Computed values

CsCl-type ruthenium aluminide(110) (12.6-Å-thick slab) was studied in GGA-PBEsol, where its density of states within about 0.2 eV of the Fermi level equals 0.930 states/eV per atom.
Within GGA-PBEsol, the (11-20) surface of VSiC2 in R3m (6.2 Å film) is found to have a density of states within about 0.2 eV of the Fermi level of 0.342 states/eV per atom.